[a collision-limit estimate on ωB97M-V//PBE0-D3(BJ)] gas-phase reaction SiF3(NHMe) → SiF3 + NHMe (remark: not checked against measurements): log₁₀ of the upper-bound high-pressure-limit rate coefficient in s⁻¹ at 200 °C = -33.4, log₁₀ of the upper-bound high-pressure-limit rate coefficient in s⁻¹ at 300 °C = -24.3, log₁₀ of the upper-bound high-pressure-limit rate coefficient in s⁻¹ at 400 °C = -17.9
[a collision-limit estimate on ωB97M-V//PBE0-D3(BJ)] gas-phase reaction MoF5(SMe) → MoF5 + SMe (remark: not checked against measurements; unsure, as CCSD(T) disagrees): log₁₀ of the upper-bound high-pressure-limit rate coefficient in s⁻¹ at 200 °C = 7.7, log₁₀ of the upper-bound high-pressure-limit rate coefficient in s⁻¹ at 300 °C = 9.7, log₁₀ of the upper-bound high-pressure-limit rate coefficient in s⁻¹ at 400 °C = 11.1